Simulation summary

- ordered Ta0.5Nb0.5As0.5P0.5 (space group Pc): optB88-vdW atomic volume 17 Å3/atom
- VAu (space group P4/nmm), in the unit cell of TiAu: PBEsol density of states N(E) averaged over approximately EF ± 0.2 eV 1.070 states/eV per atom, ⟨vF⟩ 2.452 10⁵ m/s, spin polarisation near the Fermi level 14.08 %, largest local spin magnetic moment μ_spin 0.572 μ_B
- MgSe (space group R3m), +1.6% uniaxial strain along [1-100]: r²SCAN (remark: without LO-TO splitting) maximum zone-center phonon frequency (no LO-TO splitting) 315 cm^-1
- Pd7Ag (space group Fm-3m): HSE12s calculated bandgap 0.0 eV
- Ga2AlPAs2 (space group P3m1), biaxially strained by +1.5% in the (0001) plane, cell otherwise fixed: GW (G0W0@r²SCAN) calculated Eg^dir 1.988 eV
- ordered Mg0.2Hg0.6Zn0.2S (space group R3m): HSE12s+SOC calculated bandgap 1.2 eV
- Zr2TiTe6 (space group R-3): rVV10 frequency of the lowest Γ-point optical mode (negative values denote imaginary frequencies) 65.89 cm^-1
- Zn3PdAg (space group C2/c), at a pressure of 2.5 GPa: r²SCAN d_max from Zn to its first coordination shell 3.012 Å, volume change -1.974 %
- TiCoAl2 (space group Cmmm): MS0 density of states N(E) averaged over approximately EF ± 0.4 eV 0.596 states/eV per atom
- NiAuSn (space group I4/mmm): vdW-DF3-opt1 calculated bandgap 0.0 eV
- Ba2CuO3 (space group Immm): PBEsol density of states N(E) averaged over approximately EF ± 0.2 eV 0.115 states/eV per atom
- CdAl2SeTe3 (space group P1), uniaxial strain ε = +1.5% along [010]: r²SCAN (remark: without LO-TO splitting) maximum zone-center phonon frequency (no LO-TO splitting) 346 cm^-1
- Cs5AuO2Te (space group P4/mmm): r²SCAN (remark: doubtful) direction-averaged hole mass mh (harmonic mean) 1.947 m_e
- cooperite (platinum monosulfide): r²SCAN a 3.496 Å, c lattice constant 6.111 Å, mass density 10.10 g cm⁻³, mean distance to the closest neighbouring atom 2.322 Å, shortest Pt nearest-neighbour distance 2.322 Å, d_max from Pt to its first coordination shell 2.322 Å; vs lab value: a = 3.47, c = 6.11 Å (cooperite, 298 K, X-ray diffraction), density = 10.04 g/cm³ (298 K)
- SrAgZn2In (space group Imm2): HSE06 calculated bandgap 0.0 eV
- Y2N (space group I41/amd): r²SCAN density of states N(E) averaged over approximately EF ± 0.2 eV 0.938 states/eV per atom
- Cu2ZnSnS2Te2 (space group Fmm2): PET-OMat-S (machine-learned potential) atomic volume 25 Å3/atom
- V2CoC (space group R3m), on the lattice of V2IrC: r²SCAN (remark: doubtful; without LO-TO splitting) maximum zone-center phonon frequency (no LO-TO splitting) 696 cm^-1
- ordered PbMnS1.5Te0.5 (space group Pm): PBEsol (remark: not the ground state) atomic volume 27 Å3/atom
- ordered Mg1.5Hg0.5MnS3 (space group P3m1): HSE06 (remark: not the ground state) ΔEf -1.2 eV per atom
- tetragonal zircon BVO, uniaxial strain ε = +1.6% along [100]: r²SCAN calculated bandgap 2.9 eV
- BaPdO3 (space group P63mc), uniaxial strain ε = -1.2% along [11-20]: r²SCAN static dielectric constant ε0 15
- SnGe2Te6 (space group C2/c): AM05 atomic volume 35 Å3/atom
- hexagonal Fe2Ge: PBEsol mass density 8.761 g cm⁻³, mean distance to the closest neighbouring atom 2.379 Å, a 4.054 Å, c lattice constant 4.908 Å, mean first-shell distance at the Fe site 2.576 Å; vs lab value: a = 4.03, c = 5.02 Å (NiAs type, composition may deviate from nominal)
- Cu2HgSiSe4 (space group I-42m): HSE06 ΔEf -0.4 eV per atom
- AgAuIn2S4 (space group I-4): HSE06 (remark: without LO-TO splitting) maximum zone-center phonon frequency (no LO-TO splitting) 327 cm^-1
- SnGeTiO6 (space group P312): revPBE0 calculated bandgap 4.9 eV
- ZnRuGa (space group Cmcm): r²SCAN ΔEf -0.2 eV per atom
- KInSi (space group P-6m2): r²SCAN (remark: doubtful: the gap is so narrow that the bands may be inverted) electron effective mass m* 0.47 m_e
- NbCo2Zn (space group Fm-3m), +1.2% (001) biaxial strain: PBEsol total magnetic moment per atom 0.2 μ_B/atom
- MgNbAl4 (space group F-43m): MACE-MPA-0 (machine-learned potential) polycrystalline longitudinal elastic wave velocity vl 7.280 km/s, S-wave velocity of the polycrystalline material 4.309 km/s, Debye temperature derived from elastic moduli 560.5 K
- In3NPSb (space group P3m1): PET-MAD-S 1.6 (machine-learned potential) ΔEf 0.0 eV per atom